Simulation summary

PBEsol ΔSCF on r2SCAN+rVV10 geometries gives a surface Zr atom (bonded to 8 O; 1.9 Å below the adsorbate-free surface's top heavy atom) beside intact adsorbed Si(nPr)(OMe)3 on hydroxylated monoclinic ZrO2(-111), with 4.5 bridging OH per nm² (coverage 0.75 per nm²) (remark: its lab check passed, but had no case like this; its calibration, in a metal, may not carry over; a bond of the surface opens; less sure for a transition metal in a compound) a core-level Zr 3d5/2 binding energy (from the vacuum level of the adsorbate-free surface, calibrated to one measured line) of 185.97 eV.
LAK on r2SCAN geometries gives an O atom (bonded to 3 Ga; 2.82 Å from the defect) at interstitial H (charge -1; as a hydroxyl; nearest metals Ga at 2.3 Å, Zn at 2.4 Å, Zn at 2.6 Å, Zn at 2.7 Å and Zn at 2.9 Å) in amorphous Ga-Zn oxide (Ga:Zn = 1:1) (remark: such values missed their lab check; a learned potential made the glass; metals trap two of the electrons) a quadrupole coupling C_Q of ¹⁷O of 5.79 MHz.